Simulation summary

[rev-vdW-DF2] dissociation of Mo(acac)3* into Mo(acac)2* and acac* on Mo(110) with 24.0 preadsorbed B atoms per nm², 1.75 nm² cell, acac: acetylacetonate (remark: this method missed its lab check on clean surfaces' barriers; the search may have missed a lower arrangement of the layer; DFT didn't follow the whole path; it binds differently on the clean surface): E_TS(covered) − E_TS(clean), both relative to the gas phase = 4.33 eV
[rev-vdW-DF2] Ir(CH2CCH2)(CO)3* → Ir(CO)3* + CH2CCH2* on CH3C-precovered Ir(111) (6.2 CH3C/nm²), surface cell area 1.61 nm² (remark: this method missed its lab check on clean surfaces' barriers; the clean surface's cell may differ in width): E_TS(covered) − E_TS(clean), both relative to the gas phase = 1.47 eV